| Compound | System | Functional | Result |
|---|---|---|---|
| Ba:Hf0.5Zr0.5O2 in the antipolar Pbca phase, 3.12 cation% Ba, with compensating V_O on 1.56% of O sites | clamped to the polar phase's (111) plane at -2% biaxial strain, in its own lowest orientation, one quasi-random Zr16Hf15BaO63 cell | r²SCAN+rVV10 | average volume per cation 32.99 Å^3; half the trace of the in-plane stress tensor (tensile positive) -6.6 GPa |
| La:Hf0.5Zr0.5O2 in the antipolar Pbca phase, 12.5 cation% La, with compensating V_O on 3.12% of O sites | clamped to the polar phase's (111) plane at -2% biaxial strain, in its own lowest orientation, one quasi-random Hf14Zr14La4O62 cell | r²SCAN+rVV10 | average volume per cation 34.04 Å^3; half the trace of the in-plane stress tensor (tensile positive) -6.3 GPa |
| polar orthorhombic (Pca21) HfO2 with In on 6.25% of the cation sites and compensating vacancies on 1.56% of the O sites | (001) film at -2% biaxial strain, one quasi-random Hf30In2O63 cell, uniform polarization reversal through the tetragonal structure | r²SCAN+rVV10 | volume per cation at the transition state 32.35 Å^3; calculated energy gap (at the transition state) 4.11 eV |
| layered hexagonal AlN co-doped with 8.33 cat% Mg and 8.33 cat% Sn, held flat | stress-free, one quasi-random Al40Mg4Sn4N48 cell | r²SCAN+rVV10 | average volume per cation 20.49 Å^3; c/a axial ratio 1.271 |